Simulation summary

glassy InGaZnO$_4$, Ga atom (neighbours O at 1.84, 1.85, 1.88 and 1.89 Å; nearest metal Ga at 3.06 Å; 2.32 Å from the defect) at interstitial H (charge 0; as H on metal; nearest metals Zn at 2.0 Å, Ga at 2.3 Å, Ga at 2.5 Å, Zn at 2.6 Å and Zn at 2.7 Å) by HSE06 on r2SCAN geometries (remark: a learned potential made the glass; the structure isn't a minimum in HSE06; this form is never the stable one in HSE06) => s contribution to the local spin moment in the PAW sphere -0.004 electrons, l = 1 projected spin population in the atom's PAW augmentation sphere -0.005 electrons, d-orbital spin population in the atom's PAW sphere 0.001 electrons
uncovered (111) face of iridium, C atom (bonded to 3 H and Si; one of 3 alike) of intact adsorbed SiMe3(OMe), surface concentration Γ = 0.98 nm⁻² by PBEsol ΔSCF on r2SCAN+rVV10 geometries (remark: its lab check passed, but had no case like this) => C 1s BE (vs. E$_F$, one-point calibration to experiment) 283.49 eV
Mo(110), with half a layer of O in threefold hollows (2×1), C atom (in C5MoO5; bonded to O and Mo, and to 3 Mo of the surface) of reacted Mo(CO)6 (split into C5MoO5 (on Mo and O) and CO (on Mo)), coverage 0.89 per nm² by r2SCAN ΔSCF on r2SCAN+rVV10 geometries (remark: not checked against measurements; other products may be lower) => C 1s core-level shift (work function of the adsorbate-free surface added) with respect to C bound to O and Mo in gaseous molybdenum hexacarbonyl -3.57 eV, initial-state part of the C 1s shift (relative to C bonded to O and Mo in gaseous hexacarbonylmolybdenum, after adding the adsorbate-free surface's work function) -0.04 eV, final-state (screening) part of the C 1s shift (relative to C bonded to O and Mo in gaseous hexacarbonylmolybdenum, after adding the adsorbate-free surface's work function) -3.53 eV
alpha-Al$_2$O$_3$ (R$\bar{3}$c), Pd substituting for Al, energetically preferred configuration in each charge state by DFT (r2SCAN) (remark: not checked against measurements) => trap level E$_t$ − E$_v$ (+1/0) 2.34 eV, rate of change with pressure of E$_T$ − E$_V$ for the (+1/0) level 12 meV/GPa, pressure coefficient of E$_C$ − ε(+1/0) 38 meV/GPa
a-InGaZnO (In:Ga:Zn = 1:1:2), In atom (bonded to 5 O; 3.76 Å from the defect) at an O vacancy holding one H (charge +1; as H on metal; the missing O was bonded to 1 In and 2 Zn; nearest metals Zn at 1.8 Å, In at 2.0 Å, Zn at 2.8 Å, Zn at 2.9 Å and Zn at 3.0 Å) by DFT (r2SCAN) (remark: such values missed their lab check, which had only other elements; a learned potential made the glass) => ¹¹⁵In quadrupole coupling C_Q (eQV_zz/h) 285 MHz, asymmetry parameter of the nuclear quadrupole interaction 0.45
Os (P6$_3$/mmc), vacancy-mediated Si diffusion, substitutional on the Os site, paired with V_Os by RPBE on r2SCAN geometries (remark: the same calculation in r2SCAN missed its lab check on differences between solutes) => activation energy of diffusion with equilibrium vacancies 4.99 eV, E$_a$ for diffusion at constant c$_v$ 1.92 eV
baddeleyite-type HfO$_2$, Ru substituting for Hf, net spin moment: 2 μB for charge 0, 1 μB for charge -1 by HISS (remark: the host also self-traps holes; such barriers missed their lab check, and real ones can be far lower) => Marcus hole-capture barrier, q = -1 1.31 eV
wurtzite GaN, Cu substituting for Ga, energetically preferred configuration in each charge state by DD-r2SCAN (remark: not checked against measurements) => relaxation volume in charge state +1 with the Fermi level at the valence band maximum 0.6 Å^3, relaxation volume in charge state +1 with the Fermi level at the conduction band minimum 6.6 Å^3, change in formation energy per unit tensile biaxial strain in the (001) plane for charge state +1 with the Fermi level at the valence band maximum -38 meV/%, strain derivative of the defect formation energy under uniaxial tension along [100], charge state +1, Fermi level at the VBM -13 meV/%
gas-phase ion-pair formation e⁻ + Si(vinyl)Cl → SiCl⁺ + C2H3⁻ + e⁻ by r2SCAN-D4//ωB97X-D3(BJ) (remark: not checked against measurements) => thermodynamic energy threshold E$_{thr}$ at 0 K 10.38 eV
CH$_3$C(O)CHC(CH$_2$)O/Pt(111) adsorption system by rev-vdW-DF2 => total net Bader charge summed over the adsorbate atoms -0.29 e, ΔΦ (after minus before adsorption) at one adsorbate per 1.29 nm² -1.04 eV, highest-frequency harmonic mode of the adsorbate 3068 cm⁻¹
amorphous In-Ga-Zn oxide (In:Ga:Zn = 10:1:1), O atom (bonded to 4 In; 1.81 Å from the defect) at an O vacancy holding one H (charge +1; as H on metal; the missing O was bonded to 4 In; nearest metals In at 2.1 Å, In at 2.2 Å, In at 2.3 Å, In at 2.6 Å and In at 3.5 Å) by HSE06 on r2SCAN geometries (remark: such values missed their lab check; a learned potential made the glass; the sign means little, as η is near 1) => ¹⁷O quadrupolar coupling constant C_Q -2.67 MHz
the gas-phase reaction WCl4(OH)2 → WCl3(OH)2 + Cl by CCSD(T)//PBE0-D3(BJ) => bond dissociation enthalpy (BDE) at 298 K 218.2 kJ/mol